DFT results

r2SCAN+rVV10 predicts that InBi5 [Cmmm] has a mean Bader basin volume (In) of 27.9 Å³ and a mean Bader basin volume (Bi) of 31.4 Å³.
DFT (r2SCAN) gives YNi2Al [P6_3/mmc] a mean Bader basin volume (Y) of 15.5 Å³, a mean Bader basin volume (Ni) of 20.5 Å³ and a mean Bader basin volume (Al) of 9.6 Å³.
DFT (r2SCAN) gives Sc5Pd2Ga5 [Immm] a mean Bader basin volume (Sc) of 12.3 Å³, a mean Bader basin volume (Pd) of 23.5 Å³ and a mean Bader basin volume (Ga) of 22.3 Å³.
r2SCAN+rVV10 gives RbCaSbBr6 [P312] a mean Bader basin volume (Rb) of 29.6 Å³, a mean Bader basin volume (Ca) of 13.8 Å³, a mean Bader basin volume (Sb) of 20.5 Å³ and a mean Bader basin volume (Br) of 43.5 Å³.
DFT (r2SCAN) gives BaCoUS3 [Cmcm] a mean Bader basin volume (Ba) of 26.0 Å³, a mean Bader basin volume (Co) of 13.2 Å³, a mean Bader basin volume (U) of 19.9 Å³ and a mean Bader basin volume (S) of 26.5 Å³.
DFT (r2SCAN) gives Ti3Ta2B6 [Cmmm] a mean Bader basin volume (Ti) of 8.8 Å³, a mean Bader basin volume (Ta) of 14.0 Å³ and a mean Bader basin volume (B) of 9.7 Å³.
r2SCAN+rVV10 gives cristobalite-like GeSe2 [I-42d] a mean Bader basin volume (Ge) of 15.7 Å³ and a mean Bader basin volume (Se) of 32.6 Å³.
DFT (r2SCAN) predicts that LaAu2Al2 [P4/nmm] has a mean Bader basin volume (La) of 22.3 Å³, a mean Bader basin volume (Au) of 31.7 Å³ and a mean Bader basin volume (Al) of 9.2 Å³.
DFT (r2SCAN) gives Ra2CePtO6 [Fm-3m] a mean Bader basin volume (Ra) of 25.1 Å³, a mean Bader basin volume (Ce) of 14.9 Å³, a mean Bader basin volume (Pt) of 12.3 Å³ and a mean Bader basin volume (O) of 12.8 Å³.
r2SCAN+rVV10 predicts that Rb2K3LiI6 [C2/m] has a mean Bader basin volume (Rb) of 29.3 Å³, a mean Bader basin volume (K) of 23.3 Å³, a mean Bader basin volume (Li) of 5.1 Å³ and a mean Bader basin volume (I) of 61.9 Å³.
DFT (r2SCAN) predicts that Fe2NiPt9 [P4/mmm] has a mean Bader basin volume (Fe) of 9.4 Å³, a mean Bader basin volume (Ni) of 10.1 Å³ and a mean Bader basin volume (Pt) of 16.2 Å³.
DFT (r2SCAN) gives MnCoGa2 [P4/mmm] a mean Bader basin volume (Mn) of 12.6 Å³, a mean Bader basin volume (Co) of 12.0 Å³ and a mean Bader basin volume (Ga) of 13.3 Å³.
DFT (r2SCAN) gives Sr2MgPd3Sn4 [P-4m2] a mean Bader basin volume (Sr) of 20.0 Å³, a mean Bader basin volume (Mg) of 7.3 Å³, a mean Bader basin volume (Pd) of 25.7 Å³ and a mean Bader basin volume (Sn) of 29.0 Å³.
DFT (r2SCAN) gives Tc2H [P-3m1] a mean Bader basin volume (Tc) of 13.6 Å³ and a mean Bader basin volume (H) of 3.0 Å³.
DFT (r2SCAN) gives KLi3GeO4 [P-1] a mean Bader basin volume (K) of 16.8 Å³, a mean Bader basin volume (Li) of 3.1 Å³, a mean Bader basin volume (Ge) of 7.9 Å³ and a mean Bader basin volume (O) of 17.1 Å³.
DFT (r2SCAN) gives Ta2Se [C2/m] a mean Bader basin volume (Ta) of 16.4 Å³ and a mean Bader basin volume (Se) of 22.6 Å³.
DFT (r2SCAN) gives BaPtO3 [P63cm] a mean Bader basin volume (Ba) of 23.9 Å³, a mean Bader basin volume (Pt) of 13.1 Å³ and a mean Bader basin volume (O) of 13.5 Å³.
DFT (r2SCAN) predicts that MgCu2Ga [P6_3/mmc] has a mean Bader basin volume (Mg) of 5.9 Å³, a mean Bader basin volume (Cu) of 17.6 Å³ and a mean Bader basin volume (Ga) of 17.6 Å³.
r2SCAN+rVV10 gives CsGdZnTeSe2 [Cmcm] a mean Bader basin volume (Cs) of 39.7 Å³, a mean Bader basin volume (Gd) of 17.7 Å³, a mean Bader basin volume (Zn) of 15.1 Å³, a mean Bader basin volume (Te) of 43.7 Å³ and a mean Bader basin volume (Se) of 39.8 Å³.
DFT (r2SCAN) gives GdCo2B2C [I4/mmm] a mean Bader basin volume (Gd) of 14.7 Å³, a mean Bader basin volume (Co) of 11.8 Å³, a mean Bader basin volume (B) of 6.8 Å³ and a mean Bader basin volume (C) of 13.4 Å³.
DFT (r2SCAN) gives Ba3Al3N5 [P-1] a mean Bader basin volume (Ba) of 24.0 Å³, a mean Bader basin volume (Al) of 4.2 Å³ and a mean Bader basin volume (N) of 18.8 Å³.
DFT (r2SCAN) gives LaScPd6 [P4/mmm] a mean Bader basin volume (La) of 17.9 Å³, a mean Bader basin volume (Sc) of 10.1 Å³ and a mean Bader basin volume (Pd) of 18.1 Å³.
DFT (r2SCAN) gives RhCu2Zn3 [Cmmm] a mean Bader basin volume (Rh) of 16.5 Å³, a mean Bader basin volume (Cu) of 12.6 Å³ and a mean Bader basin volume (Zn) of 11.7 Å³.
r2SCAN+rVV10 predicts that P2S5 [C2/c] has a mean Bader basin volume (P) of 10.5 Å³ and a mean Bader basin volume (S) of 27.9 Å³.